{"formula": "O vacancy decorated with 2 F near the interface of amorphous SiO2 on amorphous InGaZnO4 (model no. 2)", "case": "6.6 Å into the amorphous InGaZnO4 from interface 1", "xc": "HSE06", "remark": "one site in one model; a nearby site is lower; a lower state of another sort isn't counted; a lower structure may be missing; not checked against measurements", "ΔE of the passivation reaction with F2 molecules as reference, EF = midgap of a-InGaZnO4 (ΔE < 0 exothermic) [eV]": -6.44, "passivation reaction energy ΔE (reactants 2 HF, product H2, negative if exothermic), EF at amorphous InGaZnO4 midgap [eV]": -0.63}
{"formula": "gaseous CH2FBr", "case": "name: bromofluoromethane", "xc": "ωB97X-D3(BJ)", "C–H interatomic distance (central atom to ligand) [Å]": 1.088, "C–F separation [Å]": 1.362, "C–Br separation [Å]": 1.929, "∠Br–C–F [deg]": 110, "∠Br–C–H [deg]": 107, "∠F–C–H [deg]": 109}